At the r²SCAN+rVV10 level, hexagonal KNbS₂ (P6₃/mmc, hexagonal) shows a heat of formation of -1.43 eV atom⁻¹.
At the DFT (r2SCAN) level, trigonal Li₂Cu(CN)₃ (P3m1, trigonal) shows a heat of formation of -0.13 eV atom⁻¹.
At the r²SCAN+rVV10 level, chalcopyrite CaGeN₂ shows a heat of formation of -0.87 eV atom⁻¹.
Experimentally, FeSi (cubic, P213) has a formation enthalpy of -80.4 kJ/mol. At the DFT (r2SCAN) level, FeSi (Pnma) shows a heat of formation of -0.18 eV atom⁻¹.
According to DFT (r2SCAN), tetragonal CuZn₂AlTe₄ (I-4, tetragonal) has a heat of formation of -0.49 eV atom⁻¹.
At the PBE0 level, monoclinic KSc(SO₄)₂ (C2/m, monoclinic) shows a heat of formation of -2.16 eV atom⁻¹.
At the rev-vdW-DF2 level, hexagonal NaGeCl₃ (P6₃, hexagonal) shows a heat of formation of -1.34 eV atom⁻¹.
According to r²SCAN+rVV10, EuHfO3 (Imma) has a heat of formation of -3.68 eV atom⁻¹.